{"compound": "orthorhombic BaEu2CoO5", "space_group": "#71", "method": "HSE06 hybrid DFT", "sizes of the largest moments within atomic spheres (Eu) [μB]": 5.91, "sizes of the largest moments within atomic spheres (Co) [μB]": 2.50}
{"compound": "Sr6PaO8", "space_group": "Fm-3m", "method": "HSE06 hybrid DFT", "sizes of the largest moments within atomic spheres (Pa) [μB]": 0.67}
{"compound": "monoclinic Na5Co3F14", "space_group": "#14", "method": "HSE06 hybrid DFT", "sizes of the largest moments within atomic spheres (Co) [μB]": 3.19, "sizes of the largest moments within atomic spheres (F) [μB]": 0.15}
{"compound": "BaCuFeF7", "space_group": "Cc", "method": "HSE06 hybrid DFT", "sizes of the largest moments within atomic spheres (Fe) [μB]": 4.06, "sizes of the largest moments within atomic spheres (Cu) [μB]": 0.81, "sizes of the largest moments within atomic spheres (F) [μB]": 0.12}
{"compound": "monoclinic Sm2NiMnO6", "space_group": "#14", "method": "HSE06 hybrid DFT", "remark": "4f moments left out", "sizes of the largest moments within atomic spheres (Mn) [μB]": 2.71, "sizes of the largest moments within atomic spheres (Ni) [μB]": 1.67}
{"compound": "monoclinic FeVO3", "space_group": "#14", "method": "HSE06 hybrid DFT", "sizes of the largest moments within atomic spheres (Fe) [μB]": 3.37, "sizes of the largest moments within atomic spheres (V) [μB]": 0.76}
{"compound": "monoclinic Hg3TaSe2F6", "space_group": "#12", "method": "HSE06 hybrid DFT", "sizes of the largest moments within atomic spheres (Hg) [μB]": 0.24, "sizes of the largest moments within atomic spheres (Se) [μB]": 0.14}
{"compound": "triclinic InTiSn2Cl8", "space_group": "#2", "method": "HSE06 hybrid DFT", "sizes of the largest moments within atomic spheres (Ti) [μB]": 0.82}
{"compound": "monoclinic Sr2CrNbO6", "space_group": "#12", "method": "HSE06 hybrid DFT", "sizes of the largest moments within atomic spheres (Cr) [μB]": 2.41}
{"compound": "monoclinic TlPdF4", "space_group": "#15", "method": "HSE06 hybrid DFT", "sizes of the largest moments within atomic spheres (Pd) [μB]": 0.61}
{"compound": "CUBICON-type Na3VP3O9N", "method": "HSE06 hybrid DFT", "sizes of the largest moments within atomic spheres (V) [μB]": 1.56}
{"compound": "Cu3ZnF8", "space_group": "P1", "method": "HSE06 hybrid DFT", "sizes of the largest moments within atomic spheres (Cu) [μB]": 0.83}